First-principles data

According to r²SCAN + spin-orbit coupling, valence-band holes in PbSnTe2 (R3m, no. 160) (remark: The undoped crystal's own electrons and holes change the coefficient by 10 μV/K or more up to 10¹⁹ per cm³ at 300 K, up to 10²⁰ at 600 K and up to 10²⁰ at 900 K, and the second set's often at heavier doping and lower temperature too. Those values, of which some even have their sign reversed, hang on the gap, and on giving electrons and holes the same relaxation time. r2SCAN usually makes a gap too narrow. HSE06 gives these bands a gap of 0.16 eV) has a Seebeck coefficient at 300 K (doping 1e+18 per cm³) of 2 μV/K.
According to HSE06 + spin-orbit coupling, valence-band holes in SZn (P63mc, no. 186) has a Seebeck coefficient at 300 K (doping 1e+18 per cm³) of 542 μV/K, a Seebeck coefficient at 300 K (doping 1e+19 per cm³) of 347 μV/K, a Seebeck coefficient at 300 K (doping 1e+20 per cm³) of 177 μV/K and a Seebeck coefficient at 300 K (doping 1e+21 per cm³) of 64 μV/K.
According to HSE06 + spin-orbit coupling, valence-band holes in O3RbV (Pbcm, no. 57) (remark: The holes are so heavy that they may hop rather than move in bands, which the calculation assumes) has a Seebeck coefficient at 300 K (doping 1e+18 per cm³) of 791 μV/K, a Seebeck coefficient at 300 K (doping 1e+19 per cm³) of 593 μV/K, a Seebeck coefficient at 300 K (doping 1e+20 per cm³) of 396 μV/K and a Seebeck coefficient at 300 K (doping 1e+21 per cm³) of 205 μV/K.
According to HSE06 + spin-orbit coupling, electrons in La6ZnGe2S14 (P3) has a Seebeck coefficient at 300 K (doping 1e+21 per cm³) of -36 μV/K.
According to HSE06 + spin-orbit coupling, free carriers (electrons) in ordered Ba1.5Sr0.5SiO4 (P-3m1, no. 164) has a Seebeck coefficient at 300 K (doping 1e+18 per cm³) of -381 μV/K, a Seebeck coefficient at 300 K (doping 1e+19 per cm³) of -192 μV/K, a Seebeck coefficient at 300 K (doping 1e+20 per cm³) of -96 μV/K and a Seebeck coefficient at 300 K (doping 1e+21 per cm³) of -65 μV/K.
According to r²SCAN + spin-orbit coupling, free carriers (electrons) in Ba3Cd2Sb4 (C2/m, no. 12) (remark: The undoped crystal's own electrons and holes change the coefficient by 10 μV/K or more up to 10²⁰ per cm³ at 300 K, up to 10²⁰ at 600 K and up to 10²⁰ at 900 K, and the second set's often at heavier doping and lower temperature too. Those values hang on the overlap, and on giving electrons and holes the same relaxation time. r2SCAN can close a real gap. HSE06 gives these bands no gap) has a Seebeck coefficient at 300 K (doping 1e+18 per cm³) of -8 μV/K and a Seebeck coefficient at 300 K (doping 1e+20 per cm³) of -25 μV/K.
According to HSE06 + spin-orbit coupling, free carriers (electrons) in P2Zn (Pna21, no. 33) has a Seebeck coefficient at 300 K (doping 1e+20 per cm³) of -141 μV/K.
According to r²SCAN + spin-orbit coupling, free carriers (electrons) in Ba3ScTe5 (P63/mcm, no. 193) (remark: The undoped crystal's own electrons and holes change the coefficient by 10 μV/K or more up to 10²¹ per cm³ at 300 K, up to 10²¹ at 600 K and up to 10²¹ at 900 K, and the second set's often at heavier doping and lower temperature too. Those values, of which some even have their sign reversed, hang on the overlap, and on giving electrons and holes the same relaxation time. r2SCAN can close a real gap. HSE06 gives these bands no gap) has a Seebeck coefficient at 300 K (doping 1e+18 per cm³) of -3 μV/K, a Seebeck coefficient at 300 K (doping 1e+19 per cm³) of -3 μV/K and a Seebeck coefficient at 300 K (doping 1e+20 per cm³) of -3 μV/K.
According to r²SCAN + spin-orbit coupling, free carriers (electrons) in Ba3InS6Y (R-3c, no. 167) has a Seebeck coefficient at 300 K (doping 1e+21 per cm³) of -78 μV/K.
According to HSE06 + spin-orbit coupling, valence-band holes in F8I2Pb5 (R3m, no. 160) has a Seebeck coefficient at 300 K (doping 1e+18 per cm³) of 481 μV/K, a Seebeck coefficient at 300 K (doping 1e+19 per cm³) of 283 μV/K, a Seebeck coefficient at 300 K (doping 1e+20 per cm³) of 95 μV/K and a Seebeck coefficient at 300 K (doping 1e+21 per cm³) of 48 μV/K.
At the HSE06 + spin-orbit coupling level, free carriers (electrons) in Se4Tl3V (I-43m, no. 217) shows a Seebeck coefficient at 300 K (doping 1e+18 per cm³) of -711 μV/K, a Seebeck coefficient at 300 K (doping 1e+19 per cm³) of -513 μV/K, a Seebeck coefficient at 300 K (doping 1e+20 per cm³) of -321 μV/K and a Seebeck coefficient at 300 K (doping 1e+21 per cm³) of -146 μV/K.
At the r²SCAN + spin-orbit coupling level, valence-band holes in CaSb2Te4 (R-3m, no. 166) (remark: The undoped crystal's own electrons and holes change the coefficient by 10 μV/K or more up to 10¹⁸ per cm³ at 600 K and up to 10¹⁹ at 900 K, and the second set's often at heavier doping and lower temperature too. Those values, of which some even have their sign reversed, hang on the gap, and on giving electrons and holes the same relaxation time. r2SCAN usually makes a gap too narrow. HSE06 gives these bands a gap of 0.53 eV) shows a Seebeck coefficient at 300 K (doping 1e+21 per cm³) of 18 μV/K.
At the HSE06 + spin-orbit coupling level, valence-band holes in BHfRh3 (Pm-3m, no. 221) shows a Seebeck coefficient at 300 K (doping 1e+18 per cm³) of 15 μV/K, a Seebeck coefficient at 300 K (doping 1e+19 per cm³) of 234 μV/K, a Seebeck coefficient at 300 K (doping 1e+20 per cm³) of 240 μV/K and a Seebeck coefficient at 300 K (doping 1e+21 per cm³) of 73 μV/K.
According to HSE06 + spin-orbit coupling, electrons in Y2P4O13 (C2221) has a Seebeck coefficient at 300 K (doping 1e+21 per cm³) of 2 μV/K.
According to HSE06 + spin-orbit coupling, holes in La2Te4O11 (C2/c) has a Seebeck coefficient at 300 K (doping 1e+21 per cm³) of 47 μV/K.
At the r²SCAN + spin-orbit coupling level, holes in TiP-type HfAs (P63/mmc) (remark: The undoped crystal's own electrons and holes change the coefficient by 10 μV/K or more up to 10²¹ per cm³ at 300 K, up to 10²¹ at 600 K and up to 10²¹ at 900 K, and the second set's often at heavier doping and lower temperature too. Those values, of which some even have their sign reversed, hang on the overlap, and on giving electrons and holes the same relaxation time. r2SCAN can close a real gap. HSE06 gives these bands no gap) shows a Seebeck coefficient at 300 K (doping 1e+21 per cm³) of -6 μV/K.
At the HSE06 + spin-orbit coupling level, holes in YPtGe2 (Immm) shows a Seebeck coefficient at 300 K (doping 1e+18 per cm³) of 3 μV/K and a Seebeck coefficient at 300 K (doping 1e+19 per cm³) of 3 μV/K.
According to r²SCAN + spin-orbit coupling, free carriers (electrons) in As2S4Sn3Te2 (R-3m, no. 166) (remark: The undoped crystal's own electrons and holes change the coefficient by 10 μV/K or more up to 10¹⁸ per cm³ at 300 K, up to 10¹⁹ at 600 K and up to 10²⁰ at 900 K, and the second set's often at heavier doping and lower temperature too. Those values, of which some even have their sign reversed, hang on the gap, and on giving electrons and holes the same relaxation time. r2SCAN usually makes a gap too narrow. HSE06 gives these bands a gap of 0.18 eV) has a Seebeck coefficient at 300 K (doping 1e+18 per cm³) of 2 μV/K.
At the r²SCAN + spin-orbit coupling level, electrons in As2SeS2 (P21/c) shows a Seebeck coefficient at 300 K (doping 1e+21 per cm³) of -12 μV/K.
According to HSE06 + spin-orbit coupling, valence-band holes in HgInPSe (R3m, no. 160) has a Seebeck coefficient at 300 K (doping 1e+18 per cm³) of 396 μV/K, a Seebeck coefficient at 300 K (doping 1e+19 per cm³) of 223 μV/K, a Seebeck coefficient at 300 K (doping 1e+20 per cm³) of 112 μV/K and a Seebeck coefficient at 300 K (doping 1e+21 per cm³) of 42 μV/K.
At the HSE06 + spin-orbit coupling level, valence-band holes in LaSnZn (P63/mmc, no. 194) shows a Seebeck coefficient at 300 K (doping 1e+21 per cm³) of 5 μV/K.
According to r²SCAN + spin-orbit coupling, free carriers (electrons) in hP12-B2W (P63/mmc, no. 194) (remark: The undoped crystal's own electrons and holes change the coefficient by 10 μV/K or more up to 10²¹ per cm³ at 300 K, up to 10²¹ at 600 K and up to 10²¹ at 900 K, and the second set's often at heavier doping and lower temperature too. Those values hang on the overlap, and on giving electrons and holes the same relaxation time. r2SCAN can close a real gap) has a Seebeck coefficient at 300 K (doping 1e+18 per cm³) of -3 μV/K, a Seebeck coefficient at 300 K (doping 1e+19 per cm³) of -3 μV/K and a Seebeck coefficient at 300 K (doping 1e+20 per cm³) of -3 μV/K.
According to r²SCAN + spin-orbit coupling, valence-band holes in C7Y4 (P21/c, no. 14) (remark: The undoped crystal's own electrons and holes change the coefficient by 10 μV/K or more up to 10¹⁹ per cm³ at 300 K, up to 10²⁰ at 600 K and up to 10²⁰ at 900 K, and the second set's often at heavier doping and lower temperature too. Those values, of which some even have their sign reversed, hang on the gap, and on giving electrons and holes the same relaxation time. r2SCAN usually makes a gap too narrow. HSE06 gives these bands a gap of 0.33 eV) has a Seebeck coefficient at 300 K (doping 1e+21 per cm³) of 42 μV/K.
At the HSE06 + spin-orbit coupling level, holes in β-CdP2 (P43212) shows a Seebeck coefficient at 300 K (doping 1e+18 per cm³) of 599 μV/K, a Seebeck coefficient at 300 K (doping 1e+19 per cm³) of 403 μV/K, a Seebeck coefficient at 300 K (doping 1e+20 per cm³) of 219 μV/K and a Seebeck coefficient at 300 K (doping 1e+21 per cm³) of 75 μV/K.